r2SCAN on r2SCAN+rVV10 geometries predicts that intact adsorbed HfCl4 on GaN(10-10) with coadsorbed NH2 and H, one on each first-layer Ga and N atom, respectively (coverage 1.01 per nm²) has an adsorbate-induced vacuum level shift relative to the adsorbate-free surface of 2.06 eV.